We ran rev-vdW-DF2 on the reaction SiF* → F* + Si* on Si/Ti-terminated C54-TiSi2(131) (axes a < b < c) (remark: the saddle is mainly another motion than the bond's breaking) and found that its breaking F-Si bond distance at the TS is 1.67 Å, its abs(ν_imag) at the TS, rigid slab is 71 cm^-1, its net Bader charge of the adsorbate at the transition state is -0.33 e and its ZPE difference between transition state and initial state is -0.01 eV.
We ran rev-vdW-DF2 on surface decomposition of SiCl2F* to SiCl2* + F* on the Si termination of NiSi2(111) and found that its breaking F-Si bond distance at the TS is 1.85 Å, its abs(ν_imag) at the TS, rigid slab is 90 cm^-1, its net Bader charge of the adsorbate at the transition state is -0.45 e and its ZPE difference between transition state and initial state is -0.04 eV.
We ran rev-vdW-DF2 on surface decomposition of SiHF* to SiH* + F* on the Si termination of TaSi2(10-12) (remark: the surface itself rearranges) and found that its breaking F-Si bond distance at the TS is 2.19 Å, its abs(ν_imag) at the TS, rigid slab is 133 cm^-1, its net Bader charge of the adsorbate at the transition state is -0.64 e and its ZPE difference between transition state and initial state is -0.03 eV.
When surface decomposition of SiH2F* to SiH2* + F* on the Si termination of CoSi2(111) is calculated with rev-vdW-DF2, the breaking F-Si bond distance at the TS is 2.17 Å, the abs(ν_imag) at the TS, rigid slab is 146 cm^-1, the net Bader charge of the adsorbate at the transition state is -0.43 e and the ZPE difference between transition state and initial state is -0.03 eV.
When the reaction SiF4* → SiF3* + F* on Si-terminated hexagonal MoSi2(10-11) is calculated with rev-vdW-DF2, the breaking F-Si bond distance at the TS is 1.76 Å, the abs(ν_imag) at the TS, rigid slab is 114 cm^-1, the net Bader charge of the adsorbate at the transition state is -0.42 e and the ZPE difference between transition state and initial state is -0.04 eV.
When surface decomposition of SiFI2* to SiI2* + F* on the Si termination of Mo3Si(110) is calculated with rev-vdW-DF2, the breaking F-Si bond distance at the TS is 2.28 Å, the abs(ν_imag) at the TS, rigid slab is 134 cm^-1, the net Bader charge of the adsorbate at the transition state is -0.78 e and the ZPE difference between transition state and initial state is -0.02 eV.
When the SiHF2* → SiHF* + F* step on the Si-terminated IrSi(011) slab (axes b < a < c) is calculated with rev-vdW-DF2 (remark: the saddle has no imaginary mode on a rigid slab; the barrier may be far too high, as the path may not begin at the reactant's lowest pose), the breaking F-Si bond distance at the TS is 1.91 Å, the net Bader charge of the adsorbate at the transition state is 0.08 e and the ZPE difference between transition state and initial state is 0.01 eV.
When surface decomposition of SiF2* to SiF* + F* on the Si termination of NbSi2(10-12) is calculated with rev-vdW-DF2, the breaking F-Si bond distance at the TS is 1.93 Å, the abs(ν_imag) at the TS, rigid slab is 100 cm^-1, the net Bader charge of the adsorbate at the transition state is -0.73 e and the ZPE difference between transition state and initial state is -0.03 eV.